Calculated properties

- NbReS2Te2 (P-6m2, No. 187), pressurized to 4 GPa: PBE+D3(BJ) DOS near E_F (about ±0.2 eV) 0.961 states/eV per atom
- γ-La: DFT (LDA) DOS near E_F (about ±0.2 eV) 2.727 states/eV per atom, Fermi-surface average of v_F 3.343 10⁵ m/s
- collapsed tetragonal CaFe2As2: LDA (VWN) DOS near E_F (about ±0.2 eV) 0.480 states/eV per atom
- AsNbSe2Te2 (P-6m2, No. 187): DFT (LDA) DOS near E_F (about ±0.2 eV) 0.716 states/eV per atom
- CuGaSi (P4/nmm, No. 129), -3% (001) biaxial strain: DFT-PBE DOS near E_F (about ±0.2 eV) 0.279 states/eV per atom, mean in-plane normal stress in the tension-positive convention -2.349 GPa
- Cu2TlSe2 (I4/mmm, No. 139): LDA (VWN) DOS near E_F (about ±0.2 eV) 0.450 states/eV per atom
- PtNi2Cu4 (R3m, No. 160), uniaxial [0001] strain of +2%: DFT-PBE DOS near E_F (about ±0.2 eV) 0.666 states/eV per atom, strain energy per atom 3.428 meV/atom, longitudinal stress in uniaxial tension (+) or compression (−) 4.551 GPa
- TaSnSe4 (P-3m1, No. 164), -3% (0001) biaxial strain: optB88-vdW DOS near E_F (about ±0.2 eV) 0.347 states/eV per atom, strain energy per atom 20.30 meV/atom, mean in-plane normal stress in the tension-positive convention -4.603 GPa
- MnSn2 (I4/mcm), -0.5% uniaxial strain along [100]: DFT-PBE DOS near E_F (about ±0.2 eV) 0.548 states/eV per atom, spin polarization near E_F -26.23 %, maximum site-projected spin moment 2.334 μB, strain energy per atom 0.282 meV/atom, longitudinal stress in uniaxial tension (+) or compression (−) -0.746 GPa [experiment: unstrained MnSn2 (CuAl2 (C16) type, I4/mcm): ordered moment = 2.36 μB (for Mn, 77 K, neutron diffraction)]
- AuAlSe2 (P3m1, No. 156), fixed AuGaSe2 cell: DFT-PBE DOS near E_F (about ±0.2 eV) 0.177 states/eV per atom, Fermi-surface average of v_F 3.413 10⁵ m/s
- TiCrCN (P4/mmm, No. 123): DFT-PBE (remark: not the ground state) DOS near E_F (about ±0.2 eV) 0.571 states/eV per atom, Fermi-surface average of v_F 3.029 10⁵ m/s, spin polarization near E_F 53.70 %, maximum site-projected spin moment 2.199 μB
- NaZn2 (P6/mmm, No. 191): DFT (r2SCAN) DOS near E_F (about ±0.2 eV) 0.347 states/eV per atom